DFT results

CoSi2 in Fm-3m, No. 225, decohesion at a (111) layer of phosphorus atoms substituting for silicon, fluorite lattice, P sheet at 2.05 per nm² = 1 per 4 2D primitive cells, neutral cell, interplanar spacing at the cut 1.53 Å, Si termination on both cleaved faces by DFT (r2SCAN) -> normal traction T_n at rigid opening δ = 2.2 Å 1.78 GPa